First-principles data

HSE03 run on Cu5Au2Pd4 (space group C2/m) finished: calculated bandgap = 0.00 eV
MACE-MPA-0 (machine-learned potential) run on NiBaGe (space group Cmce) finished: B0 = 52 GPa
LDA run on Ag2ScY3 (space group P4/mmm), (101)-oriented surface, 17.0 Å thick finished: mean density of states in a window of roughly ±0.2 eV centred on EF = 1.239 states/eV per atom
PET-MAD-S 1.6 (machine-learned potential) run on Ca3Y3As2PS3 (space group Cm) finished: average volume per atom = 24.1 Å³ per atom
HSE06 run on Pd9Te16N2 (space group R3m), dopants far apart (remark: doubtful: it includes the strain energy of another functional's geometry) finished: defect–defect interaction energy (negative if attractive) = -0.087 eV
HSE06 run on Al3ZnNi4 (space group P4/mmm), (110)-oriented surface, 8.1 Å thick (remark: doubtful: it includes the strain energy of another functional's geometry) finished: surface formation energy = 1.69 J m-2
HSE06+D3(BJ) run on TaW2SnS8 (space group Cm) finished: calculated bandgap = 0.00 eV
r2SCAN run on ordered MgS0.6Te0.2Se0.2 (space group Imm2) finished: orientationally averaged effective hole mass (harmonic average) = 0.422 m0, enthalpy of mixing ΔH_mix from the Immm end members Mg5S3Se2 and Mg5S3Te2 = 12.53 meV per atom